Computed values

harmonic transition-state theory on optB88-vdW//rev-vdW-DF2 run on reaction W((CH3)3CN)* → W(CH3C(CH2)(CH3)N)* + H* on W(110) (remark: the same calculation in rev-vdW-DF2 missed its lab check on barriers; a bond is so stretched that an adsorbate may be little more than its pieces; a ligand is bound by another atom than usual; the barrier may be too low, as DFT didn't follow the whole path) finished: log10 of the forward rate constant in s⁻¹ (200 °C) = 5.8, log10 of the forward rate constant in s⁻¹ (300 °C) = 7.0, log10 of the forward rate constant in s⁻¹ (400 °C) = 7.8
harmonic transition-state theory on optB88-vdW//rev-vdW-DF2 run on the reaction HCl* → Cl* + H* on Al/Ru-terminated RuAl(110) (remark: the same calculation in rev-vdW-DF2 missed its lab check on barriers; the saddle is mainly another motion than the bond's breaking) finished: log10 of the forward rate constant in s⁻¹ (200 °C) = 12.9, log10 of the forward rate constant in s⁻¹ (300 °C) = 12.9, log10 of the forward rate constant in s⁻¹ (400 °C) = 12.9, log10 of the backward rate constant in s⁻¹ (300 °C, per site at unit coverages) = -0.2, log10 of the reaction probability per collision from the gas (300 °C) = 0.0
harmonic transition-state theory on r²SCAN+rVV10//rev-vdW-DF2 run on reaction Ti(CH3)Cp2* → Ti(CH3)(Cp)* + (Cp)* on Si-terminated C49-TiSi2(021) (axes a < c < b) (remark: the same calculation in rev-vdW-DF2 missed its lab check on barriers; DFT didn't follow the whole path) finished: log10 of the forward rate constant in s⁻¹ (200 °C) = -0.2, log10 of the forward rate constant in s⁻¹ (300 °C) = 1.9, log10 of the forward rate constant in s⁻¹ (400 °C) = 3.5, log10 of the backward rate constant in s⁻¹ (300 °C, per site at unit coverages) = -2.7
harmonic transition-state theory on r²SCAN+rVV10//rev-vdW-DF2 run on Mo((CH3)3CN)2(N(CH3)2)2* → Mo((CH3)3CN)(N(CH3)2)2* + (CH3)3CN* on Mo(321) with 9.0 NH/nm² preadsorbed, surface cell area 1.67 nm² (remark: the same calculation in rev-vdW-DF2 missed its lab check on clean surfaces' barriers; the layer rearranges into a higher form than its reference, and a lower one may exist; it may split as it lands; the barrier may be far too high, as the path may not begin at the reactant's lowest pose; the search may have missed a lower arrangement of the layer; DFT didn't follow the whole path; may be too fast, as any rise to the separated fragments isn't counted) finished: log10 of the forward rate constant in s⁻¹ (200 °C) = -13.2, log10 of the forward rate constant in s⁻¹ (300 °C) = -8.8, log10 of the forward rate constant in s⁻¹ (400 °C) = -5.6
harmonic transition-state theory on RPBE//rev-vdW-DF2 run on surface reaction CCHCHCCCHCHC_ads → CHCHCCCHCHC_ads + C_ads over Ir(100) finished: log10 of the forward rate constant in s⁻¹ (200 °C) = -0.5, log10 of the forward rate constant in s⁻¹ (300 °C) = 2.0, log10 of the forward rate constant in s⁻¹ (400 °C) = 3.7, log10 of the backward rate constant in s⁻¹ (300 °C, per site at unit coverages) = -2.6
harmonic transition-state theory on RPBE//rev-vdW-DF2 run on reaction Mo(N(CH3)2)4* + H* → Mo(N(CH3)2)3* + HN(CH3)2* on Si-terminated tetragonal MoSi2(112) precovered with 4.8 H per nm², surface cell area 1.65 nm² (remark: the barrier may be too low, as DFT didn't follow the whole path; DFT didn't follow the whole path; may be too fast, as any rise to the separated fragments isn't counted) finished: log10 of the forward rate constant in s⁻¹ (200 °C, per site at unit coverages) = -2.5, log10 of the forward rate constant in s⁻¹ (300 °C, per site at unit coverages) = 0.2, log10 of the forward rate constant in s⁻¹ (400 °C, per site at unit coverages) = 2.1
harmonic transition-state theory on optB88-vdW//rev-vdW-DF2 run on transfer of one hydrogen atom from CH3CH2OH* to the surface, leaving CH2CH2OH*, on Rh(111) initially covered with 1.9 Cp rings/nm², surface cell area 1.57 nm² (remark: the same calculation in rev-vdW-DF2 missed its lab check on clean surfaces' barriers) finished: log10 of the forward rate constant in s⁻¹ (200 °C) = 4.9, log10 of the forward rate constant in s⁻¹ (300 °C) = 6.1, log10 of the forward rate constant in s⁻¹ (400 °C) = 7.1, log10 of the backward rate constant in s⁻¹ (300 °C, per site at unit coverages) = 6.9
harmonic transition-state theory on rev-vdW-DF2 run on the reaction Zr(CH3O)(MeCp)2(CH3)* → Zr(CH3O)(MeCp)(CH3)* + (MeCp)* on Al-terminated D023-ZrAl3(110) (remark: this method missed its lab check on barriers; the saddle is mainly another motion than the bond's breaking) finished: log10 of the forward rate constant in s⁻¹ (200 °C) = 4.4, log10 of the forward rate constant in s⁻¹ (300 °C) = 6.0, log10 of the forward rate constant in s⁻¹ (400 °C) = 7.1, log10 of the backward rate constant in s⁻¹ (300 °C, per site at unit coverages) = -1.8, log10 of the reaction probability per collision from the gas (300 °C) = -3.2
harmonic transition-state theory on RPBE//rev-vdW-DF2 run on the reaction AlH(CH3)2* → Al(CH3)2* + H* on Al-terminated Al3Ta(110) precovered with 5.7 I per nm², 1.4 nm² cell (remark: an adsorbed state may be short-lived) finished: log10 of the forward rate constant in s⁻¹ (200 °C) = 7.1, log10 of the forward rate constant in s⁻¹ (300 °C) = 8.0, log10 of the forward rate constant in s⁻¹ (400 °C) = 8.6, log10 of the backward rate constant in s⁻¹ (300 °C, per site at unit coverages) = -0.4
harmonic transition-state theory on RPBE//rev-vdW-DF2 run on elementary step Al(Me-amd)I2* → AlI2* + Me-amd* on the Al-terminated Ni2Al3(10-11) surface, Me-amd: N,N'-dimethylacetamidinate (remark: an adsorbate has partly split; only an estimate, as no saddle converged) finished: log10 of the forward rate constant in s⁻¹ (200 °C) = 1.2, log10 of the forward rate constant in s⁻¹ (300 °C) = 3.5, log10 of the forward rate constant in s⁻¹ (400 °C) = 5.0
harmonic transition-state theory on rev-vdW-DF2 run on the reaction C2H4* → CH2CH* + H* on Al/Cu-terminated θ-CuAl2(101) (remark: this method missed its lab check on barriers) finished: log10 of the forward rate constant in s⁻¹ (200 °C) = 1.6, log10 of the forward rate constant in s⁻¹ (300 °C) = 3.6, log10 of the forward rate constant in s⁻¹ (400 °C) = 5.0, log10 of the backward rate constant in s⁻¹ (300 °C, per site at unit coverages) = 2.5, log10 of the reaction probability per collision from the gas (300 °C) = -8.6
harmonic transition-state theory on r²SCAN+rVV10//rev-vdW-DF2 run on the reaction CoCl2* → CoCl* + Cl* on Al/Co-terminated CoAl(110) precovered with 3.3 CH3CH(CH2)CH3 per nm², 0.91 nm² cell (remark: the same calculation in rev-vdW-DF2 missed its lab check on clean surfaces' barriers; the energy of spin polarization is rev-vdW-DF2's; the saddle has no imaginary mode on a rigid slab; the barrier may be too low, as DFT didn't follow the whole path; the slab's lower magnetic state isn't used; may be off by tenths of an eV, from the treatment of spin) finished: log10 of the forward rate constant in s⁻¹ (200 °C) = 7.9, log10 of the forward rate constant in s⁻¹ (300 °C) = 8.7, log10 of the forward rate constant in s⁻¹ (400 °C) = 9.3, log10 of the backward rate constant in s⁻¹ (300 °C, per site at unit coverages) = -0.5
harmonic transition-state theory on RPBE//rev-vdW-DF2 run on reaction CoO(Cp)* → Co(Cp)* + O* on Co(0001) finished: log10 of the forward rate constant in s⁻¹ (200 °C) = 8.3, log10 of the forward rate constant in s⁻¹ (300 °C) = 9.1, log10 of the forward rate constant in s⁻¹ (400 °C) = 9.7, log10 of the backward rate constant in s⁻¹ (300 °C, per site at unit coverages) = 8.3
harmonic transition-state theory on r²SCAN+rVV10//rev-vdW-DF2 run on reaction H2* → 2 H* on Al-terminated γ-TiAl(110) precovered with 7.3 I per nm², surface cell area 1.37 nm² (remark: the same calculation in rev-vdW-DF2 missed its lab check on clean surfaces' barriers; the surface itself rearranges; the layer rearranges into a lower form than its reference; an adsorbed state may be short-lived; counts from the reactant's rearranged layer; the search may have missed a lower arrangement of the layer; may include a further rebuilding of the surface; the saddle is mainly another motion than the bond's breaking; the slab's lower magnetic state isn't used) finished: log10 of the forward rate constant in s⁻¹ (200 °C) = 2.0, log10 of the forward rate constant in s⁻¹ (300 °C) = 3.4, log10 of the forward rate constant in s⁻¹ (400 °C) = 4.4, log10 of the backward rate constant in s⁻¹ (300 °C, per site at unit coverages) = -11.8
harmonic transition-state theory on r²SCAN+rVV10//rev-vdW-DF2 run on the reaction WOCl4* → WCl4* + O* on Si-terminated tetragonal WSi2(112) precovered with 5.6 I per nm², 1.24 nm² cell (remark: the same calculation in rev-vdW-DF2 missed its lab check on clean surfaces' barriers; the surface itself rearranges; the layer rearranges into a higher form than its reference, and a lower one may exist; the layer has a lower arrangement that the search missed; the barrier may be too high, as the path starts above the reactants' lowest state; may include a further rebuilding of the surface; may be too fast, as any rise to the separated fragments isn't counted) finished: log10 of the forward rate constant in s⁻¹ (200 °C) = -2.5, log10 of the forward rate constant in s⁻¹ (300 °C) = 0.1, log10 of the forward rate constant in s⁻¹ (400 °C) = 2.0
harmonic transition-state theory on r²SCAN+rVV10//rev-vdW-DF2 run on the reaction Si2Cl6* → 2 SiCl3* on Ni/Si-terminated NiSi(111) precovered with 1.9 acac per nm², 1.54 nm² cell, acac: acetylacetonate (remark: the same calculation in rev-vdW-DF2 missed its lab check on clean surfaces' barriers; DFT didn't follow the whole path; may be too fast, as any rise to the separated fragments isn't counted; further bonds break past the saddle) finished: log10 of the forward rate constant in s⁻¹ (200 °C) = -1.9, log10 of the forward rate constant in s⁻¹ (300 °C) = 0.5, log10 of the forward rate constant in s⁻¹ (400 °C) = 2.2, log10 of the reaction probability per collision from the gas (300 °C, if the layer doesn't block it) = -11.0